Calculated properties

According to r2SCAN+U, hetaerolite (zinc manganite) (temp. 600 K) has a lattice thermal conductivity within one 100 nm grain (a) of 7.1 W/(m K), a lattice thermal conductivity within one 100 nm grain (b) of 7.1 W/(m K) and a lattice thermal conductivity within one 100 nm grain (c) of 3.4 W/(m K). According to r²SCAN, CaBiO₃ (R3) (temp. 300 K) has a lattice thermal conductivity within one 100 nm grain (a) of 2.4 W/(m K), a lattice thermal conductivity within one 100 nm grain (b) of 2.4 W/(m K) and a lattice thermal conductivity within one 100 nm grain (c) of 2.0 W/(m K). According to r2SCAN+rVV10, Sr₃As₄ (Fdd2) (temp. 600 K) has a lattice thermal conductivity within one 100 nm grain (a) of 0.86 W/(m K), a lattice thermal conductivity within one 100 nm grain (b) of 0.79 W/(m K) and a lattice thermal conductivity within one 100 nm grain (c) of 0.80 W/(m K). At the r2SCAN+rVV10 level, ordered Ba₀.₂Ca₀.₈Te (C2/m) (temp. 600 K) shows a lattice thermal conductivity within one 100 nm grain (a) of 1.4 W/(m K), a lattice thermal conductivity within one 100 nm grain (b) of 1.6 W/(m K) and a lattice thermal conductivity within one 100 nm grain (c) of 1.4 W/(m K). At the r2SCAN+U level, Fe₃(BO₃)₂ (Pnnm) (temp. 600 K) shows a lattice thermal conductivity within one 100 nm grain (a) of 2.6 W/(m K), a lattice thermal conductivity within one 100 nm grain (b) of 2.4 W/(m K) and a lattice thermal conductivity within one 100 nm grain (c) of 1.9 W/(m K). According to r2SCAN+rVV10, Tl₂SiS₃ (P1̄) (temp. 300 K) has a lattice thermal conductivity within one 100 nm grain (a) of 0.39 W/(m K), a lattice thermal conductivity within one 100 nm grain (b) of 0.41 W/(m K) and a lattice thermal conductivity within one 100 nm grain (c) of 0.44 W/(m K). According to r²SCAN, Mg3WN4 (Pmn21) (at 300 K) has a lattice thermal conductivity within one 100 nm grain (a) of 15 W/(m K), a lattice thermal conductivity within one 100 nm grain (b) of 10 W/(m K) and a lattice thermal conductivity within one 100 nm grain (c) of 19 W/(m K). According to r²SCAN, Sr₅Ga₂N₄ (Cmce) (temp. 300 K) has a lattice thermal conductivity within one 100 nm grain (a) of 2.1 W/(m K), a lattice thermal conductivity within one 100 nm grain (b) of 2.1 W/(m K) and a lattice thermal conductivity within one 100 nm grain (c) of 1.2 W/(m K). At the r²SCAN level, stillwellite-type lanthanum borogermanate (P3₁) (temp. 600 K) shows a lattice thermal conductivity within one 100 nm grain (a) of 1.4 W/(m K), a lattice thermal conductivity within one 100 nm grain (b) of 1.4 W/(m K) and a lattice thermal conductivity within one 100 nm grain (c) of 2.9 W/(m K). At the r²SCAN level, high-temperature monoclinic bismuth phosphate (temp. 300 K) shows a lattice thermal conductivity within one 100 nm grain (a) of 2.3 W/(m K), a lattice thermal conductivity within one 100 nm grain (b) of 2.1 W/(m K) and a lattice thermal conductivity within one 100 nm grain (c) of 3.0 W/(m K). According to r²SCAN, LuTa₃O₉ (Pnma) (temp. 600 K) has a lattice thermal conductivity within one 100 nm grain (a) of 2.1 W/(m K), a lattice thermal conductivity within one 100 nm grain (b) of 3.0 W/(m K) and a lattice thermal conductivity within one 100 nm grain (c) of 1.8 W/(m K). According to r2SCAN+rVV10, Ba₂BiMnS₅ (Cmc2₁) (temp. 300 K) has a lattice thermal conductivity within one 100 nm grain (a) of 1.7 W/(m K), a lattice thermal conductivity within one 100 nm grain (b) of 0.50 W/(m K) and a lattice thermal conductivity within one 100 nm grain (c) of 0.58 W/(m K). At the r2SCAN+U level, CaMnFeF6 (P42nm) (at 300 K) shows a lattice thermal conductivity within one 100 nm grain (a) of 2.8 W/(m K), a lattice thermal conductivity within one 100 nm grain (b) of 2.8 W/(m K) and a lattice thermal conductivity within one 100 nm grain (c) of 3.6 W/(m K). At the r2SCAN+U level, Sr₆Co₅O₁₅ (C2) (temp. 300 K) shows a lattice thermal conductivity within one 100 nm grain (a) of 3.5 W/(m K), a lattice thermal conductivity within one 100 nm grain (b) of 1.2 W/(m K) and a lattice thermal conductivity within one 100 nm grain (c) of 2.5 W/(m K). At the r²SCAN level, strontium metavanadate (SrV₂O₆) (Pnma) (temp. 300 K) shows a lattice thermal conductivity within one 100 nm grain (a) of 1.7 W/(m K), a lattice thermal conductivity within one 100 nm grain (b) of 5.7 W/(m K) and a lattice thermal conductivity within one 100 nm grain (c) of 1.4 W/(m K). According to r²SCAN, Ca₂RhSnO₆ (P2₁/c) (temp. 600 K) has a lattice thermal conductivity within one 100 nm grain (a) of 3.0 W/(m K), a lattice thermal conductivity within one 100 nm grain (b) of 3.1 W/(m K) and a lattice thermal conductivity within one 100 nm grain (c) of 2.9 W/(m K).